DFT results

## unsupported (-111) nanosheet comprising 6 cationic layers of m-HfO2 (P21/c), bare, doped with 1 La for Hf and 1 interstitial H per 44 Å² cell, dopants in the second cation layer
r²SCAN on r²SCAN+rVV10 geometries results
remark: not checked against measurements
doping reaction energy (reactants: H2O and hexagonal La2O3, by-product: monoclinic HfO2): 0.992 eV per La
change in E_vac(dopant side) − E_vac(far side) due to doping: 0.66 eV

## isolated slab with 6 metal-atom layers built from bulk ferroelectric Pca21 Hf0.5Zr0.5O2 in the (001) orientation, polar axis c, Hf and Zr in alternate planes, 1×2 cell, with 2 × (OH⁻ added on the positive face and H⁺ added on the negative face), doped with 1 La for Hf and 1 interstitial H per 53 Å² cell, dopants in the outermost cation layer at the polarization's positive face
one-shot HSE06 on r²SCAN+rVV10 orbitals and geometries results
remark: not checked against measurements
doping reaction energy (reactants: H2O and hexagonal La2O3, by-product: monoclinic HfO2): -1.762 eV per La